Simulation summary

formula & symmetry & case & theory & net spin moment [Bohr magnetons per atom] \\
\hline
Mn$_3$Fe$_2$Co$_2$ & #69 & uniaxial [001] strain of +2.4%, laterally clamped & DFT-PBEsol & 1.55 \\
Mn$_2$AlB$_2$ MAB phase & - & - & DFT-r2SCAN & 0.19 \\
Pd$_9$NiAg$_2$ & #123 & at the lattice parameters of Pd$_9$NiIn$_2$ & DFT-PBEsol & 0.14 \\
CsRbMgCrH6 & P3m1 & spins alternating (0001) planes & r²SCAN+rVV10 & 0.00 \\
stannite-type CuMn2InSe4 & I-42m & - & vdW-DF-C09 & 0.00 \\
BaLa$_2$FeS$_5$ & #140 & ferromagnetic configuration & DFT-HSE06 & 0.44 \\
HfV$_3$O$_6$ & #148 & at the lattice parameters of HfNb$_3$O$_6$ & DFT-PBEsol & 0.59 \\
ZnRhF$_6$ & #148 & - & mTASK & 0.12 \\
HfNb$_5$CrN$_7$ & #107 & - & DFT-r2SCAN & 0.21 \\
CrRh$_2$Ge & #139 & - & MS0 & 0.00 \\
CrCu3Al2 & Cmmm & - & DFT-PBEsol & 0.56 \\
RhCo$_2$ & #227 & - & DFT-r2SCAN & 1.62 \\